DFT results

crystal	space group	method	remark	energy relative to the composition-weighted average of In<sub>2</sub>Ga<sub>2</sub>SeTe<sub>3</sub> and In<sub>2</sub>Ga<sub>2</sub>STe<sub>3</sub> in their R3m forms [meV per atom]
ordered In<sub>0.5</sub>Ga<sub>0.5</sub>Se<sub>0.125</sub>S<sub>0.125</sub>Te<sub>0.75</sub>	Pm, no. 6	r²SCAN	doubtful: it includes the strain energy of another functional's geometry	0.608